First-principles data

## Co6OF11 (space group Amm2)
r2SCAN+U shifted to the HSE06 gap results
refractive index n (λ → ∞): 1.68
optical dielectric constant: 2.81
real part of the complex refractive index at 589 nm: 1.74
double refraction at long wavelengths: 0.243
birefringence (λ = 589 nm): 0.353
Abbe value: 9.6

## Pd$_{3}$Rb$_{2}$S$_{4}$ (space group No. 70)
r2SCAN shifted to the HSE06 gap results
refractive index n (λ → ∞): 2.50
optical dielectric constant: 6.23
real part of the complex refractive index at 589 nm: 2.84
double refraction at long wavelengths: 0.012
birefringence (λ = 589 nm): 0.187
photon energy hν at the 1 per micron onset of direct absorption: 2.42 eV

## InAg$_{2}$Cl$_{5}$ (space group No. 8)
r2SCAN+rVV10 shifted to the HSE06 gap results
refractive index n (λ → ∞): 1.87
optical dielectric constant: 3.48
real part of the complex refractive index at 589 nm: 1.91
double refraction at long wavelengths: 0.098
birefringence (λ = 589 nm): 0.107
Abbe value: 30

## Be$_{2}$Tl$_{3}$NaF$_{8}$ (space group No. 164)
r2SCAN shifted to the HSE06 gap results
refractive index n (λ → ∞): 1.70
optical dielectric constant: 2.91
real part of the complex refractive index at 589 nm: 1.73
double refraction at long wavelengths: 0.004
birefringence (λ = 589 nm): 0.005
Abbe value: 34

## SrTlLiBr$_{4}$ (space group No. 11)
r2SCAN+rVV10 shifted to the HSE06 gap results
refractive index n (λ → ∞): 1.90
optical dielectric constant: 3.62
real part of the complex refractive index at 589 nm: 1.95
double refraction at long wavelengths: 0.064
birefringence (λ = 589 nm): 0.069
Abbe value: 26

## NaU(SO$_{4}$)$_{2}$·H$_{2}$O (space group No. 154)
r2SCAN+U shifted to the HSE06 gap results
refractive index n (λ → ∞): 1.65
optical dielectric constant: 2.72
real part of the complex refractive index at 589 nm: 1.67
double refraction at long wavelengths: 0.021
birefringence (λ = 589 nm): 0.019
Abbe value: 42

## RhMnSrO$_{6}$ (space group No. 149)
r2SCAN shifted to the HSE06 gap results
refractive index n (λ → ∞): 2.84
optical dielectric constant: 8.09
real part of the complex refractive index at 589 nm: 3.91
double refraction at long wavelengths: 0.390
birefringence (λ = 589 nm): 0.747
photon energy hν at the 1 per micron onset of direct absorption: 1.41 eV

## Fr3Na(O2)4 (space group I-42m)
r2SCAN shifted to the HSE06 gap results
refractive index n (λ → ∞): 1.57
optical dielectric constant: 2.46
real part of the complex refractive index at 589 nm: 1.61
double refraction at long wavelengths: 0.036
birefringence (λ = 589 nm): 0.036
photon energy hν at the 1 per micron onset of direct absorption: 2.55 eV

## C$_{11}$H$_{4}$F$_{3}$NS (space group No. 2)
r2SCAN+rVV10 shifted to the HSE06 gap results
refractive index n (λ → ∞): 1.89
optical dielectric constant: 3.58
real part of the complex refractive index at 589 nm: 1.97
double refraction at long wavelengths: 0.628
birefringence (λ = 589 nm): 0.734
Abbe value: 15

## Tl$_{2}$TeO$_{2}$F$_{4}$ (space group No. 12)
r2SCAN+rVV10 shifted to the HSE06 gap results
refractive index n (λ → ∞): 1.89
optical dielectric constant: 3.58
real part of the complex refractive index at 589 nm: 1.94
double refraction at long wavelengths: 0.106
birefringence (λ = 589 nm): 0.116
Abbe value: 25

## LaRaF$_{5}$ (space group No. 15)
r2SCAN shifted to the HSE06 gap results
refractive index n (λ → ∞): 1.56
optical dielectric constant: 2.44
real part of the complex refractive index at 589 nm: 1.57
double refraction at long wavelengths: 0.016
birefringence (λ = 589 nm): 0.017
Abbe value: 91

## C$_{11}$H$_{10}$O$_{3}$ (space group No. 4)
r2SCAN+rVV10 shifted to the HSE06 gap results
refractive index n (λ → ∞): 1.88
optical dielectric constant: 3.53
real part of the complex refractive index at 589 nm: 2.06
double refraction at long wavelengths: 0.682
birefringence (λ = 589 nm): 1.024
photon energy hν at the 1 per micron onset of direct absorption: 2.68 eV

## Fr$_{2}$MnFeC$_{6}$N$_{6}$ (space group No. 225)
r2SCAN shifted to the HSE06 gap results
refractive index n (λ → ∞): 1.78
optical dielectric constant: 3.17
real part of the complex refractive index at 589 nm: 1.81
Abbe value: 35
photon energy hν at the 1 per micron onset of direct absorption: 5.33 eV
calculated absorption edge offset above E$_{g}$: 0.42 eV

## TmScO2Se (space group P21/m)
r2SCAN shifted to the HSE06 gap results
refractive index n (λ → ∞): 2.29
optical dielectric constant: 5.22
real part of the complex refractive index at 589 nm: 2.38
double refraction at long wavelengths: 0.147
birefringence (λ = 589 nm): 0.181
Abbe value: 18

## C$_{10}$H$_{11}$N$_{3}$O (space group No. 9)
r2SCAN+rVV10 shifted to the HSE06 gap results
refractive index n (λ → ∞): 1.84
optical dielectric constant: 3.40
real part of the complex refractive index at 589 nm: 1.95
double refraction at long wavelengths: 0.609
birefringence (λ = 589 nm): 0.793
photon energy hν at the 1 per micron onset of direct absorption: 3.37 eV

## Al$_{2}$Ba$_{3}$F$_{12}$ (space group No. 58)
r2SCAN shifted to the HSE06 gap results
refractive index n (λ → ∞): 1.50
optical dielectric constant: 2.24
real part of the complex refractive index at 589 nm: 1.50
double refraction at long wavelengths: 0.004
birefringence (λ = 589 nm): 0.004
Abbe value: 110

## PdCuBiS$_{3}$ (space group No. 19)
r2SCAN shifted to the HSE06 gap results
refractive index n (λ → ∞): 3.82
optical dielectric constant: 14.6
real part of the complex refractive index at 589 nm: 4.76
double refraction at long wavelengths: 0.372
birefringence (λ = 589 nm): 1.119
photon energy hν at the 1 per micron onset of direct absorption: 1.45 eV

## SnGaLiF$_{6}$ (space group No. 149)
r2SCAN shifted to the HSE06 gap results
refractive index n (λ → ∞): 1.63
optical dielectric constant: 2.65
real part of the complex refractive index at 589 nm: 1.66
double refraction at long wavelengths: 0.007
birefringence (λ = 589 nm): 0.005
Abbe value: 32

## ordered Cs$_{0.5}$Na$_{0.5}$GaH$_{4}$ (space group No. 148)
r2SCAN shifted to the HSE06 gap results
refractive index n (λ → ∞): 1.62
optical dielectric constant: 2.63
real part of the complex refractive index at 589 nm: 1.65
double refraction at long wavelengths: 0.009
birefringence (λ = 589 nm): 0.009
Abbe value: 32

## YCe$_{2}$Na$_{3}$S$_{6}$ (space group No. 12)
r2SCAN shifted to the HSE06 gap results
refractive index n (λ → ∞): 2.06
optical dielectric constant: 4.25
real part of the complex refractive index at 589 nm: 2.12
double refraction at long wavelengths: 0.107
birefringence (λ = 589 nm): 0.126
Abbe value: 21

## Pd$_{3}$K$_{2}$Te$_{4}$ (space group No. 69)
r2SCAN+rVV10 shifted to the HSE06 gap results
refractive index n (λ → ∞): 3.34
optical dielectric constant: 11.2
real part of the complex refractive index at 589 nm: 4.03
double refraction at long wavelengths: 0.601
birefringence (λ = 589 nm): 0.901
photon energy hν at the 1 per micron onset of direct absorption: 0.97 eV

## RbInSnCl6 (space group P312)
r2SCAN+rVV10 shifted to the HSE06 gap results
refractive index n (λ → ∞): 1.79
optical dielectric constant: 3.19
real part of the complex refractive index at 589 nm: 1.83
double refraction at long wavelengths: 0.044
birefringence (λ = 589 nm): 0.048
Abbe value: 23

## FeHgHF$_{6}$ (space group No. 1)
r2SCAN+U shifted to the HSE06 gap results
refractive index n (λ → ∞): 1.60
optical dielectric constant: 2.57
real part of the complex refractive index at 589 nm: 1.63
double refraction at long wavelengths: 0.055
birefringence (λ = 589 nm): 0.061
Abbe value: 35

## Cu$_{2}$GeTeS$_{2}$ (space group No. 44)
r2SCAN shifted to the HSE06 gap results
refractive index n (λ → ∞): 3.17
optical dielectric constant: 10.0
real part of the complex refractive index at 589 nm: 3.89
double refraction at long wavelengths: 0.089
birefringence (λ = 589 nm): 0.733
photon energy hν at the 1 per micron onset of direct absorption: 1.32 eV

## Na3SnCl6 (space group R3)
r2SCAN+rVV10 shifted to the HSE06 gap results
refractive index n (λ → ∞): 1.86
optical dielectric constant: 3.46
real part of the complex refractive index at 589 nm: 1.83
double refraction at long wavelengths: 0.098
birefringence (λ = 589 nm): 0.048
photon energy hν at the 1 per micron onset of direct absorption: 1.05 eV

## Er$_{2}$CeNa$_{3}$S$_{6}$ (space group No. 12)
r2SCAN shifted to the HSE06 gap results
refractive index n (λ → ∞): 2.05
optical dielectric constant: 4.22
real part of the complex refractive index at 589 nm: 2.11
double refraction at long wavelengths: 0.098
birefringence (λ = 589 nm): 0.112
Abbe value: 26

## γ-PdCl$_{2}$ (space group No. 14)
r2SCAN+rVV10 shifted to the HSE06 gap results
refractive index n (λ → ∞): 2.32
optical dielectric constant: 5.39
real part of the complex refractive index at 589 nm: 2.51
double refraction at long wavelengths: 0.479
birefringence (λ = 589 nm): 0.601
photon energy hν at the 1 per micron onset of direct absorption: 2.73 eV
experimental value: refractive index 2.5 (monoclinic, at 589 nm, greatest principal value)

## WTe$_{3}$O$_{12}$ (space group No. 3)
r2SCAN shifted to the HSE06 gap results
refractive index n (λ → ∞): 2.00
optical dielectric constant: 4.01
real part of the complex refractive index at 589 nm: 2.06
double refraction at long wavelengths: 0.079
birefringence (λ = 589 nm): 0.084
Abbe value: 25

## Mn5Fe4O12 (space group P-1)
r2SCAN+U shifted to the HSE06 gap results
refractive index n (λ → ∞): 2.31
optical dielectric constant: 5.35
real part of the complex refractive index at 589 nm: 2.78
double refraction at long wavelengths: 0.183
birefringence (λ = 589 nm): 0.150
photon energy hν at the 1 per micron onset of direct absorption: 2.02 eV

## InBiCaBr$_{6}$ (space group No. 163)
r2SCAN shifted to the HSE06 gap + SOC results
refractive index n (λ → ∞): 2.17
optical dielectric constant: 4.70
real part of the complex refractive index at 589 nm: 2.54
double refraction at long wavelengths: 0.000
birefringence (λ = 589 nm): 0.004
photon energy hν at the 1 per micron onset of direct absorption: 2.04 eV

## BiRbSeS (space group No. 160)
r2SCAN shifted to the HSE06 gap + SOC results
refractive index n (λ → ∞): 2.97
optical dielectric constant: 8.83
real part of the complex refractive index at 589 nm: 3.85
double refraction at long wavelengths: 0.317
birefringence (λ = 589 nm): 0.924
photon energy hν at the 1 per micron onset of direct absorption: 1.74 eV

## CdBeTe2 (space group P-4m2)
r2SCAN+rVV10 shifted to the HSE06 gap results
refractive index n (λ → ∞): 2.67
optical dielectric constant: 7.15
real part of the complex refractive index at 589 nm: 2.91
double refraction at long wavelengths: 0.070
birefringence (λ = 589 nm): 0.063
photon energy hν at the 1 per micron onset of direct absorption: 2.55 eV